Task: estimate the r²SCAN on HSE06 geometries result for a substitutional La impurity at the Hf site (La(Hf)) in monoclinic hafnium dioxide (charge +2, spin 3/2, about C1 symmetry, nucleus: O with 2 Hf at 2.05 to 2.22 Å, 1 O at 2.31 Å and 1 La at 2.35 Å, 5.96 Å from the atom with the most spin, mean of 2 alike) (remark: a lower, rearranged state exists; in a test radical the isotropic part was over 25% off the all-electron value).
Answer: isotropic ¹⁷O hyperfine constant A_iso -26.5 MHz and electron–nuclear dipolar coupling constant T for ¹⁷O (A∥ = A_iso + 2T) -25.2 MHz

Q: What does PBEsol on HSE06 geometries give for a pair made of a substitutional F impurity at the O site and a substitutional C impurity at the Si site (F(O)–C(Si)) in alpha-quartz silicon(IV) oxide (charge 0, spin 1/2, about C1 symmetry, nucleus: O with 1 C at 1.36 Å and 1 Si at 1.64 Å, 1.36 Å from the atom with the most spin)?
A: The isotropic ¹⁷O hyperfine constant A_iso is -10.7 MHz, the electron–nuclear dipolar coupling constant T for ¹⁷O (A∥ = A_iso + 2T) is -16.8 MHz, the oxygen-17 quadrupole coupling constant (QCC) is -8.78 MHz and the site spin magnetisation (Voronoi-cell integration) is 0.096 electrons.